Simulation summary

HSE06 on r2SCAN+rVV10 geometries gives rocksalt-structured AlN with 8.33% of its cation sites taken by Be and 8.33% by Ge (fully relaxed Al₄₀Be₄Ge₄N₄₈ supercell, one special quasi-random structure) (remark: the same calculation in r2SCAN+rVV10 missed its lab check) a ΔE vs. wurtzite (B4) of 383.0 meV per formula unit.